{"formula": "MoO2Cl2 on the clean (001) surface of tetragonal β-Mo2N-type W2N", "case": "molecular adsorption, coverage 0.68 nm⁻²", "xc": "r²SCAN+rVV10", "remark": "the surface is metastable, as it has a lower form", "d_min(Mo_ads-W_surf) [angstrom]": 2.86, "d_min(Cl_ads-W_surf) [angstrom]": 2.45, "d_min(O_ads-W_surf) [angstrom]": 1.94, "largest Mo-Cl bond length change upon adsorption [angstrom]": 0.269, "largest Mo-O bond length change upon adsorption [angstrom]": 0.196}